When the etch step (*N)2(*NH)SiF + HF(g) + HF(g) → (*N)(*NH)SiF2 + *NH + HF(g) (HF breaking the Si-N back bond (to *N), with a second HF as the proton's relay) on (0001) face of beta-Si3N4 carrying 6.0 OH and 6.0 NH groups per square nanometer (computational cell spanning 1.50 nm² in the surface plane) is calculated with HSE06-D3(BJ)//r2SCAN+rVV10 (remark: one edge is a state of the slab's back; the surface is metastable, as it has a lower form), the calculated pre-reaction bandgap of the thin slab with surface states is 4.99 eV, the vacuum-referenced highest occupied eigenvalue of the slab prior to the step is -7.22 eV, the E_LUMO (slab, before reaction, vs. vacuum) is -2.22 eV, the calculated HOMO–LUMO gap of the thin slab after the step (including surface states, any gaseous product removed) is 5.02 eV, the vacuum-referenced energy of the slab's highest occupied state after reaction and desorption of any volatile product is -7.22 eV and the lowest unoccupied eigenvalue of the reacted slab, referenced to the vacuum level, with no gas-phase products present is -2.20 eV.
When the etch step Cl2(g) → Cl (on 1 O) + Cl (on 3 Y) (Cl2 breaking its Cl-Cl bond) on bare (111)-oriented bixbyite Y2O3 surface (computational cell spanning 1.94 nm² in the surface plane) is calculated with HSE06-D3(BJ)//r2SCAN+rVV10, the calculated pre-reaction bandgap of the thin slab with surface states is 4.36 eV, the vacuum-referenced highest occupied eigenvalue of the slab prior to the step is -6.38 eV, the E_LUMO (slab, before reaction, vs. vacuum) is -2.01 eV and the calculated energy gap Eg of the thin slab with its surface states after reaction, before product desorption is 3.56 eV.
When the etch step CF3I(g) → CF3 (on 1 O and 1 Zr) + I (on 2 Zr) (CF3I breaking its C-I bond) on ZrO2(-111) (monoclinic, clean surface) (computational cell spanning 1.33 nm² in the surface plane) is calculated with HSE06-D3(BJ)//r2SCAN+rVV10, the calculated pre-reaction bandgap of the thin slab with surface states is 5.25 eV, the vacuum-referenced highest occupied eigenvalue of the slab prior to the step is -7.57 eV, the E_LUMO (slab, before reaction, vs. vacuum) is -2.32 eV, the calculated band gap of the thin slab at the transition state, including surface states is 2.87 eV and the calculated energy gap Eg of the thin slab with its surface states after reaction, before product desorption is 3.96 eV.
We ran r2SCAN+rVV10 on the etch step (*Si)(*SiH)SiF2 + HCl(g) → (*SiH)SiClF2 + *SiH (HCl breaking the Si-Si back bond; once the site has reacted with 1 HF) on Si(110) with a single hydrogen atom chemisorbed on each first-layer silicon atom (computational cell spanning 1.25 nm² in the surface plane) (remark: its k-points omit Γ, so the gap may be too wide) and found that its calculated pre-reaction bandgap of the thin slab with surface states is 2.05 eV, its calculated band gap of the thin slab at the transition state, including surface states is 1.77 eV and its calculated energy gap Eg of the thin slab with its surface states after reaction, before product desorption is 2.11 eV.
When the etch step (*Ge)2(*GeH)GeH + HBr(g) → (*Ge)2GeHBr + *GeH2 (HBr breaking the Ge-Ge dimer bond) on (2×1)-reconstructed Ge(100) surface with each dimer atom capped by a single H (computational cell spanning 1.28 nm² in the surface plane) is calculated with r2SCAN+rVV10 (remark: its k-points omit Γ, so the gap may be too wide), the calculated pre-reaction bandgap of the thin slab with surface states is 1.38 eV, the calculated band gap of the thin slab at the transition state, including surface states is 1.29 eV and the calculated energy gap Eg of the thin slab with its surface states after reaction, before product desorption is 1.49 eV.
We ran HSE06-D3(BJ)//r2SCAN+rVV10 on the etch step (*Ge)(*GeH)(*Si)Si(OH) + HF(g) + H2O(g) → (*Ge)(*GeH)SiF(OH) + *SiH + H2O(g) (HF breaking the Si-Si back bond, with H2O as the proton's relay) on dimer-reconstructed (100) face of Si0.5Ge0.5 with OH bound to each dimer's silicon atom and H to its germanium partner, alternating sides along the row (attack on the 2.36 Å bond of Si, initial distances to O, Si, Ge and Ge of 1.66, 2.36, 2.40 and 2.47 Å respectively, 1.22 nm² slab cell) (remark: its k-points omit Γ, so the gap may be too wide; one random arrangement of the alloy; other bonds change too) and found that its calculated HOMO–LUMO gap of the thin slab after the step (including surface states, any gaseous product removed) is 2.07 eV, its vacuum-referenced energy of the slab's highest occupied state after reaction and desorption of any volatile product is -5.12 eV and its lowest unoccupied eigenvalue of the reacted slab, referenced to the vacuum level, with no gas-phase products present is -3.05 eV.
When the reaction BCl3 → BCl2* + Cl* (dissociative adsorption) on InGaZnO4 (amorphous, bare surface) (calculated in a cell of 1.16 square nanometers) is calculated with HSE06-D3(BJ)//r2SCAN+rVV10 (remark: one patch of a glass that a learned potential made), the calculated pre-reaction bandgap of the thin slab with surface states included is 2.99 eV, the position of the slab's highest filled level on the vacuum scale prior to the reaction step is -8.02 eV, the pre-reaction slab LUMO (vs. vacuum) is -5.03 eV and the calculated band gap Eg of the thin slab with its surface states in the product-adsorbed configuration is 2.84 eV.
We ran HSE06-D3(BJ)//r2SCAN+rVV10 on the reaction N-AlEt2* + H → N-AlEt(CH2CH2)* + H2 (hydrogen abstraction by a radical; following N-H* + AlEt3 → N-AlEt2* + C2H6; the grafted Al is bonded to one N and one NH2 of the surface) on AlN(10-10) passivated with one NH2 group per top-layer Al and one H atom per top-layer N (calculated in a cell of 0.93 square nanometers) and found that its calculated pre-reaction bandgap of the thin slab with surface states included is 4.92 eV, its position of the slab's highest filled level on the vacuum scale prior to the reaction step is -6.21 eV, its pre-reaction slab LUMO (vs. vacuum) is -1.29 eV, its calculated thin-slab band gap including surface states at the transition state is 2.97 eV, its calculated post-reaction bandgap of the thin slab with surface states included and any volatile product desorbed is 3.06 eV and its E_HOMO − E_vac of the slab after the reaction step with any gaseous product removed is -4.47 eV.
When the etch step (*O)2SiF2 + Cl2(g) → (*O)SiClF2 + *OCl (Cl2 breaking the Si-O back bond) on geminal-silanol-terminated α-quartz SiO2(0001) (9.7 OH nm⁻²) (computational cell spanning 1.44 nm² in the surface plane) is calculated with HSE06-D3(BJ)//r2SCAN+rVV10 (remark: a ligand bridges two atoms, which the equation doesn't show), the calculated energy gap Eg of the thin slab with its surface states after reaction, before product desorption is 5.90 eV.
We ran HSE06-D3(BJ)//r2SCAN+rVV10 on the etch step *AlCl + *OH + HF(g) + HF(g) → *AlCl-F + HF(g) + H2O(g) (HF turning OH into H2O, with a second HF as the proton's relay) on chlorinated α-Al2O3(0001) surface with 5.1 terminal Cl/nm² and 5.1 bridging OH/nm² (computational cell spanning 1.37 nm² in the surface plane) and found that its calculated pre-reaction bandgap of the thin slab with surface states is 6.88 eV, its vacuum-referenced highest occupied eigenvalue of the slab prior to the step is -9.46 eV, its E_LUMO (slab, before reaction, vs. vacuum) is -2.58 eV, its calculated band gap of the thin slab at the transition state, including surface states is 6.37 eV, its calculated HOMO–LUMO gap of the thin slab after the step (including surface states, any gaseous product removed) is 6.85 eV and its vacuum-referenced energy of the slab's highest occupied state after reaction and desorption of any volatile product is -9.48 eV.
When the reaction H(g) + CH3* → CH4(g) (abstraction by a radical) at a surface C atom on 4H-SiC(000-1) with all other surface sites terminated by H (H on an adjacent C atom, 0.98 nm² surface cell) is calculated with r2SCAN+rVV10 (remark: its k-points omit Γ, so the gap may be too wide), the calculated pre-reaction bandgap of the thin slab with surface states included is 3.22 eV, the calculated thin-slab band gap including surface states at the transition state is 2.15 eV and the calculated post-reaction bandgap of the thin slab with surface states included and any volatile product desorbed is 1.29 eV.
When the reaction O-H* + AlMe2(OiPr) → O-AlMe(OiPr)* + CH4 (first ligand exchange) on hydroxylated monoclinic HfO2(-111), with 2.3 terminal OH and 2.3 bridging OH per nm² (calculated in a cell of 1.31 square nanometers) is calculated with r2SCAN+rVV10, the calculated pre-reaction bandgap of the thin slab with surface states included is 4.84 eV, the calculated thin-slab band gap including surface states at the transition state is 3.98 eV and the calculated post-reaction bandgap of the thin slab with surface states included and any volatile product desorbed is 4.77 eV.
When the etch step HF(g) → F (on 1 Mo) + H (on 2 Mo) (HF splitting its H-F bond, starting over Mo and S) on monolayer MoS2, with one top S in 16 missing (computational cell spanning 1.40 nm² in the surface plane) is calculated with r2SCAN+rVV10 (remark: its k-points omit Γ, so the gap may be too wide), the calculated pre-reaction bandgap of the thin slab with surface states is 1.22 eV, the calculated band gap of the thin slab at the transition state, including surface states is 1.33 eV and the calculated energy gap Eg of the thin slab with its surface states after reaction, before product desorption is 1.37 eV.